First-principles data

When Ba4O2TeSe (space group Amm2) is calculated with SG4, the volume is 30.7 Å³ per atom.

When In2GaAlSb2As2 (space group Cm) (+1.6% axial strain in the [001] direction) is calculated with PET-OMat-S+D3(BJ) (machine-learned potential), the volume is 28.8 Å³ per atom.